First-principles data

With HSE06 on r²SCAN geometries, we obtain for an In atom (bonded to 6 O at 2.13 to 2.60 Å) in indium gallium oxide (amorphous, 1 In per 5 Ga) (sample 6, generated by quenching, no defect introduced) (remark: such values missed their lab check, which had only other elements; a learned potential made the glass) a ¹¹⁵In nuclear quadrupole coupling constant (C_Q) of -189 MHz. With HSE, we obtain for Sr on La's site next to a vacancy of O in hexagonal La2O3 (space group P-3m1) (in its lowest form at each charge) (remark: not checked against measurements) a lowest of the three principal elastic dipole components, charge -1, Fermi level pinned to the VBM (positive = lattice dilation) of 6.2 eV, a second-largest principal value of the elastic dipole tensor P_ij at q = -1 with the Fermi level at the valence band edge (positive sign for expansion) of 8.5 eV and a maximum eigenvalue of the elastic dipole tensor P_ij for q = -1 and E_F = E_VBM (positive = expansive) of 9.3 eV. Calculations on a Zn atom (neighbours O at 1.97, 1.97 and 1.97 Å; H at 1.73 Å; nearest metal In at 3.00 Å; 1.73 Å from the defect) at an O vacancy with two H 4.3 Å away (charge 0; as two H on metals; the missing O was bonded to 4 In; the metals nearest to the vacant site are In at 2.2 Å, In at 2.7 Å, In at 2.7 Å, In at 2.9 Å and Zn at 3.0 Å) in indium zinc oxide (amorphous, 1 In per 2 Zn) with HSE06 on r²SCAN geometries (remark: such values missed their lab check; a learned potential made the glass; includes a lasting rearrangement of the glass) yield a ⁶⁷Zn quadrupole coupling C_Q (eQV_zz/h) of 16.8 MHz and a η (EFG) of 0.65. Calculations on interstitial O in the near-interface region of the Al2SiO5/GaN(0001) system (1.3 Å into a-Al2SiO5 from interface 2, N-face GaN(000-1)/a-Al2SiO5, bonded to 2 Al + 1 Si for q = +2, to 3 Al for q = -2) with HSE (remark: one site in one model; one charge is only metastable; the glass itself may hold the carrier; the defect moves or rebonds away from this site; this method missed its lab check) yield a +2/+1 trap level above the GaN valence band edge of -0.59 eV, an E_C − E_t (+2/+1, GaN) of 3.80 eV, an E_t − E_v (+2/+1), a-Al2SiO5 of 0.34 eV and a trap depth below the conduction band of amorphous Al2SiO5, +2/+1 transition of 5.37 eV. Calculations on centrosymmetric orthorhombic (Pbcn) Hf0.75Zr0.25O2 with Ti dopants on 6.25% of the metal sites (cell and ions relaxed to zero stress, single Hf23Zr7Ti2O64 SQS cell) with HSE06 on r²SCAN+rVV10 geometries (remark: not checked against measurements) yield a top of the occupied states relative to that of the polar Pca2_1 phase, anion-aligned of -0.39 eV and a CBM position referenced to the CBM of the polar Pca21 phase, using anion alignment of 0.22 eV. With r²SCAN on HSE06 geometries, we obtain for the indium–scandium complex (InHf–ScHf) in monoclinic HfO2 (charge -1, spin 1/2, about C1 symmetry, nucleus: O with 2 Hf at 2.05 to 2.07 Å and 1 Sc at 2.15 Å, 2.4 Å from the atom with the most spin) (remark: a lower, rearranged state exists) an e²qQ/h for ¹⁷O of -3.79 MHz and a Voronoi spin population of the atom of 0.236 electrons. Calculations on a single Ga interstitial in amorphous SiO2 containing one OH group for every six Si atoms (averaged over cells with only the lowest-energy site of each counted) with PBEsol on r²SCAN geometries (remark: not checked against measurements; the glass is a bond-switching model) yield a transition level ε(3+/+) measured from the VBM of 0.32 eV and a transition level ε(+/0) measured from the VBM of 4.25 eV. With r²SCAN, we obtain for the chlorine–indium complex (ClSe–InZn) in cubic ZnSe (charge 0, atom: In with 3 Se at 2.72 to 3.08 Å, 1 Zn at 2.74 Å and 1 Cl at 2.94 Å, part of the defect) a ground-state partial charge on indium from Bader analysis of 0.72 e. Calculations on a Ga vacancy near the interface of pseudomorphic Al0.5Ga0.5N on GaN(0001) (1.0 Å into the Al0.5Ga0.5N from interface 2, the N face, (000-1), of GaN against Al0.5Ga0.5N, at a site bonded to 4 N, Fermi level at the VBM of GaN, against α-Ga) with HISS (remark: one site in one model; a hybrid's energy for a metal is a doubtful reference; not checked against measurements) yield a formation energy (q = 0) of 8.12 eV, a formation energy (q = -1) of 9.65 eV, a formation energy (q = -2) of 11.80 eV and a formation energy (q = -3) of 14.33 eV. Calculations on MoCl4(ads) on Si-terminated t-MoSi2(112) with preadsorbed Si (16.9 nm⁻²) (surface cell area 1.24 nm²) with rev-vdW-DF2 (remark: the surface itself rearranges; the layer rearranges into a lower form than its reference; the layer has a lower arrangement that the search missed) yield a shortest Mo–Si bond length between adsorbate and surface of 2.50 Å, a shortest Cl–Si bond length between adsorbate and surface of 2.27 Å and a largest Mo-Cl bond length inside the adsorbate of 2.61 Å. Calculations on the reaction Ru(CH2CHCHCH2)(PhEt)* → Ru(cyclo[C(CHCH3)CHCHCHCHCH])(CH2CHCHCH2)* + H* on Ru(0001) precovered with 7.5 CO per nm² (1.59 nm² cell, PhEt: ethylbenzene) with harmonic transition-state theory on RPBE//rev-vdW-DF2 (remark: may be too fast, as any rise to the separated fragments isn't counted) yield a log10 of the reactive sticking coefficient at 300 °C, neglecting site blocking by the layer of -40.1. With r²SCAN, we obtain for the scandium–fluorine complex (Sc_Si–F_i) in 4H-SiC (4H polytype, 0 charge state, at the C site with 4 Si neighbors at 1.89 Å and the Si site with 4 C neighbors at 1.88–1.89 Å) a 2-atom average of the Si net atomic charge (Bader) at 3.3 Å from the defect center of 2.69 e, a 2-atom average of the C net atomic charge (Bader) at 3.5 Å from the defect center of -2.71 e, a 2-atom average of the C net atomic charge (Bader) at 4.8 Å from the defect center of -2.73 e and a q_Bader(Si) for one atom 5.1 Å from the defect center of 2.73 e. Calculations on β-Ga2O3(010) prehydroxylated to 5.8 terminal and 5.8 bridging OH per nm² and then covered with 5.8 adsorbed HF per nm² (1.37 nm² surface cell) with r²SCAN+rVV10 (remark: the starting surface has a lower form) yield a mean QTAIM (Bader) atomic charge of added F bonded to 1 Ga of -0.79 e and a mean bonded F-Ga interatomic distance, added F attached to 1 Ga of 1.911 Å. Calculations on the fluorine–zinc complex (FO–ZnAl) in sapphire (Al2O3) (charge -1, spin 1/2, about C1 symmetry, nucleus: Al with 6 O at 1.85 to 1.98 Å, 4.71 Å from the atom with the most spin) with HSE (remark: this charge is never the stable one; the isotropic part lacks core polarization) yield a smallest-magnitude principal component of A(²⁷Al) of 42.1 MHz, an aluminum-27 A-tensor principal value ranked second by magnitude of 42.2 MHz and a ²⁷Al principal hyperfine constant A_ii (largest in magnitude) of 47.0 MHz. Calculations on H(ads) on Mo(321) precovered with acac (C5H7O2) at 1.8 ligands/nm² (1.67 nm² cell, acac: acetylacetonate) with RPBE//rev-vdW-DF2 (remark: the same calculation in rev-vdW-DF2 missed its lab check on clean surfaces; the layer has a lower arrangement that the search missed) yield a formation energy referenced to gas-phase H2 of -0.34 eV. With ωB97M-V//ωB97X-D3(BJ), we obtain for an intermediate in the gas-phase exchange of ligands between RhH2F4 and AlH3 to give RhH3F3 and AlH2F (quartet state, no reacting bonds besides the old Rh-F and the new Al-F) (remark: not checked against measurements; a species has a lower, rearranged form; a species is a high-lying quartet, not what would really form) an enthalpy relative to the separated reactants at 298 K of -185.5 kJ mol⁻¹. With PBEsol ΔSCF on r²SCAN+rVV10 geometries, we obtain for a C atom (in C8H13Pt; bonded to 3 H and C) of reacted Pt(MeCp)Me3 (split into C8H13Pt (on Ge) and CH3 (on Ge)) on clean (100) surface of germanium with p(2×2) ordering of buckled dimers (θ = 0.78 nm⁻²) (remark: its lab check passed, but had no case like this; other products may be lower) a C 1s core ionization energy (relative to the vacuum level of the surface with no adsorbate, calibrated using one experimental peak) of 290.28 eV. Calculations on the Cl-for-O substitution in amorphous Ga-Zn oxide with 1 Ga to every 1 Zn (average over sites) with HSE06 (relaxed in HSE06) (remark: a learned potential made the glass; not checked against measurements) yield a ΔE for filling V_O with ½Cl2 (q = 0 → +1, E_F = E_CBM, negative if favorable) of -1.42 eV and a ΔE for filling V_O with ½Cl2 (q = +2 → +1, E_F = E_CBM, negative if favorable) of -2.75 eV. Calculations on a Ga atom (with a share of the trapped electrons; neighbours O at 1.88, 1.90 and 1.91 Å; nearest metal Ga at 2.38 Å; 2.33 Å from the defect) at interstitial H (charge -1; as a hydroxyl; nearest metals Ga at 2.1 Å, Ga at 2.3 Å, In at 2.4 Å, Zn at 2.7 Å and Zn at 3.2 Å) in amorphous In-Ga-Zn oxide (In:Ga:Zn = 2:3:1) with HSE06 on r²SCAN geometries (remark: such values missed their lab check; a learned potential made the glass; the structure isn't a minimum in HSE06; metals trap two of the electrons, and in HSE06 such forms are almost never as stable as charge +1) yield a ⁷¹Ga quadrupolar coupling constant C_Q of -24.9 MHz and a η (EFG) of 0.74. Calculations on an O atom (of a hydroxyl; neighbours Zn at 2.03 Å (which has 4 O), Zn at 2.13 Å (5 O), In at 2.19 Å (5 O); H at 1.011 Å; 1.01 Å from the defect) at interstitial H (charge -1; as a hydroxyl; nearest metals Zn at 2.5 Å, Zn at 2.6 Å, Zn at 2.6 Å, Zn at 2.7 Å and In at 2.7 Å) in indium zinc oxide (amorphous, 1 In per 5 Zn) with LAK ΔSCF on r²SCAN geometries (remark: a learned potential made the glass; it may ionize in a larger cell; metals trap two of the electrons, and in HSE06 such forms are almost never as stable as charge +1; includes a lasting rearrangement of the glass; without the cell's charged background, about 0.2 eV higher per unit of positive charge) yield an E_B(O 1s) − ⟨E_B(O 1s, defect-free film)⟩ of 1.54 eV. With DD-PBE0 on HSE06 geometries, we obtain for manganese replacing titanium (MnTi) in rutile TiO2 (space group P4_2/mnm, #136) (charge 0, spin 3/2, about D2h symmetry, nucleus: Ti with 6 O at 1.93 to 1.99 Å, 2.93 Å from the atom with the most spin, mean of 2 alike) (remark: not checked against measurements) a ⁴⁷Ti QCC of -20.5 MHz. Calculations on K on Zn's site in ZnTe (space group F-43m) with HSE yield a nearest-neighbour K–Te distance, charge state +1 of 3.30 Å, a magnitude of the K displacement from its lattice site for defect charge +1 of 1.40 Å, a nearest-neighbour K–Te distance, charge state 0 of 3.03 Å and a magnitude of the K displacement from its lattice site for defect charge 0 of 1.25 Å. With HSE06 on r²SCAN geometries, we obtain for an O atom (bonded to 2 In and 1 Zn; 2.35 Å from the defect) at an O vacancy holding one H (charge -1; as H on metal; the missing O was bonded to 2 In and 2 Zn; nearest metals Zn at 1.7 Å, In at 2.2 Å, Zn at 2.3 Å, In at 2.6 Å and Zn at 3.7 Å) in amorphous In-Ga-Zn oxide (In:Ga:Zn = 3:1:1) (remark: such values missed their lab check; a learned potential made the glass; it may ionize in a larger cell; metals trap two of the electrons, and in HSE06 such forms are almost never as stable as charge +1) a ¹⁷O quadrupole coupling constant (C_Q) of 5.61 MHz. Calculations on a Si dangling bond back-bonded to three O atoms near the interface of SiO2 on Si0.5Ge0.5(001) strained to Si (3.6 Å into the amorphous SiO2 from interface 2, total charge 0, reaction: Si• + H2S → Si-SH + H) with r²SCAN (remark: one path at one site in one model; an end point may not be fully relaxed; not checked against measurements) yield a forward activation energy of 0.15 eV, a reverse barrier of 0.04 eV and a ΔE = E_final − E_initial of 0.11 eV.